- rock salt scandium antimonide: r2SCAN+rVV10 net spin moment 0.00 μB/atom
- K2ThO3 [C2/m]: r²SCAN net spin moment 0.00 μB/atom
- Li3CuO2 [R32]: r²SCAN net spin moment 0.00 μB/atom
- half-Heusler HfNiSn [F-43m]: r²SCAN net spin moment 0.00 μB/atom
- PdAgSn2 [P-3m1]: r²SCAN net spin moment 0.00 μB/atom
- Mo3Ge4Si2 [I4/mmm]: r²SCAN net spin moment 0.00 μB/atom
- Er2Ru2Tl [Cmmm]: r²SCAN (remark: 4f moments left out; the magnetic order is undecided) net spin moment 0.17 μB/atom
- NdPtSi [I41md]: r²SCAN (remark: 4f moments left out) net spin moment 0.00 μB/atom
- CsLiO2 [Cmme]: r2SCAN+rVV10 net spin moment 0.00 μB/atom
- GdRhAl4Si2 [P4/mmm]: r²SCAN (remark: the magnetic order is undecided) net spin moment 0.88 μB/atom
- LaAu [Pnma]: GGA-PBE net spin moment 0.00 μB/atom
- Mg15Os6Sb2H36 [Imm2]: r²SCAN net spin moment 0.00 μB/atom